Simulation summary

Task: estimate the r2SCAN+rVV10 result for a surface Al atom (bonded to 6 Al, and to F of the adsorbate; 0.3 Å above the adsorbate-free surface's top heavy atom) beside reacted MoF6 (split into F4Mo (on Al) and 2 × F (on Al)) on pristine aluminum (111) substrate (adsorption density 0.91 nm⁻²) (remark: other products may be lower).
Answer: shortest Al–Al bond 2.80 angstrom, longest Al–Al bond length 2.89 angstrom and Al–F(ads) bond length 1.68 angstrom